Computed values

monoclinic HfO2 (P21/c), W on Hf's site next to a vacancy of O, charge -2, spin 1, on the O site with 3 Hf at a mean 2.08 Å, about C1 symmetry, nucleus: Hf with 7 O at 2.05 to 2.26 Å, 3.73 Å from the atom with the most spin
functional: DD-PBE0 on HSE06 geometries
remark: hardly checked against measurements for such a metal; the ground state is unsure; the isotropic part lacks core polarization
isotropic hyperfine coupling constant of ¹⁷⁷Hf: 5.59 MHz
¹⁷⁷Hf anisotropic hyperfine parameter b (A∥ = a + 2b): 0.29 MHz